Calculated properties

Formula & Space group & System & Functional & Result \\
\hline
ZnInAlO4 & Imma & neutral Zn vacancy, 28-atom cell & PBEsol & mean outward displacement of first-shell atoms from the defect site 0.144 Å; maximum atomic displacement in the host lattice 0.219 Å \\
Pb$_{2}$MoWO$_{8}$ & I$\bar{4}$ & - & HSE06@PBE & calculated widest gap in the density of states around E$_{F}$ 4.050 eV; calculated energy gap between occupied and unoccupied states 4.050 eV \\
LiBeIrCu & F$\bar{4}$3m & - & PBEsol & unit cell dimension a 5.519 Å \\
TiSiC$_{2}$ & P3m1 & (11$\bar{2}$0) slab, 9.7 Å film & PBE & calculated E$_{g}$ 0.94 eV \\